Computed values

compound & functional & remark & vibrational specific heat (harmonic, T = 100 K) [kJ/(kg K)] & vibrational specific heat (harmonic, T = 150 K) [kJ/(kg K)] & vibrational specific heat (harmonic, T = 200 K) [kJ/(kg K)] & vibrational specific heat (harmonic, T = 250 K) [kJ/(kg K)] & vibrational specific heat (harmonic, T = 300 K) [kJ/(kg K)] & vibrational specific heat (harmonic, T = 400 K) [kJ/(kg K)] \\
\hline
amorphous Ge34As30Te22Se14 & r²SCAN+rVV10 & a learned potential made the glass & 0.205 & 0.243 & 0.261 & 0.270 & 0.276 & 0.281 \\